DFT results

| formula | space group | theory | static permittivity |
|---|---|---|---|
| CsGe<sub>3</sub>Hf<sub>4</sub>O<sub>16</sub>Rb<sub>3</sub> | P1 | r²SCANh | 8.9 |
| MgAl2SiP4 | Pc | r2SCAN meta-GGA | 9.8 |